DFT results

Q: What does HSE06 hybrid DFT give for an O vacancy near the interface of Al2O3 on 4H-SiC(0001) (5.4 Å into the amorphous Al2O3 from interface 1, the Si face, (0001), of 4H-SiC against Al2O3, at a site bonded to 3 Al) (remark: one site in one model)?
A: The net spin magnetic moment in charge state +1 is 1 μB, the minimum Al–Al distance across the vacancy (q = +1) is 2.94 Å and the maximum Hirshfeld spin moment on a single atom (Al), charge state +1 is 0.31 μB.

Task: estimate the HSE06 hybrid DFT result for arsenic atom replacing selenium in a free-standing 2H-WSe<sub>2</sub> monolayer (remark: such sites, shapes and spins missed their lab check).
Answer: total spin magnetisation (q = -1) 0.0 μB, d<sub>min</sub>(As–W) in charge state -1 2.55 Å and Bader net charge on arsenic in charge state -1 -0.43 e

Q: What does HSE06 hybrid DFT give for O_i point defect near the interface of a-HfO<sub>2</sub> on a-InGaZnO<sub>4</sub> (on the a-InGaZnO<sub>4</sub> side, 1.4 Å from interface 1, bonds: 1 O at charge +2, 1 Ga and 3 Zn at charge -2) (remark: one site in one model)?
A: The net spin magnetic moment in charge state +1 is 1 μB, the closest-neighbor bond length of the O atom, to another O, charge state +1 is 1.293 Å, the IAO charge on the oxygen atom (q = +1) is -0.25 e and the maximum Hirshfeld spin moment on a single atom (O), charge state +1 is 0.51 μB.

Q: What does HSE06 hybrid DFT give for V_O near the a-SiO<sub>2</sub>/a-InGaZnO<sub>4</sub> interface (a-SiO<sub>2</sub> side, 3.0 Å from interface 2, site with 2 Si nearest neighbors) (remark: one site in one model)?
A: The net spin magnetic moment in charge state 0 is 0.00 μB and the minimum Si–Si distance across the vacancy (q = 0) is 2.50 Å.